When Hg5ZnSe4Te2 in P3m1, #156 is calculated with r2SCAN meta-GGA (remark: without LO-TO splitting), the top optical phonon is 183 cm-1.

When Ga2AlRb3O6 in C2/m, #12 is calculated with CAM-B3LYP, the volume is 12.8 Å³/atom.

We ran WC on CuGeF6 in P-1, #2 (remark: doubtful: it includes the strain energy of another functional's geometry) and found that its energy of formation is -1.99 eV/atom.

When ZnRhHf2 in Fm-3m, #225 is calculated with GGA-PBEsol, the bulk modulus is 156 GPa.

We ran r²SCAN+SOC on GaHg2CuSe4 in I-42m, #121 (remark: doubtful: it includes the strain energy of another functional's geometry) and found that its energy of formation is -0.41 eV/atom.

When H3F2 in P1, #1 is calculated with r²SCAN+D3(BJ) (remark: without LO-TO splitting), the top optical phonon is 4389 cm-1.

When ZnAgRuV in F-43m, #216 is calculated with MACE-MPA-0 (machine-learned potential) (remark: without LO-TO splitting), the top optical phonon is 179 cm-1.

We ran DFT-LDA on Ba2Ag3Ga in Pmm2 and found that its theoretical band gap is 0.00 eV.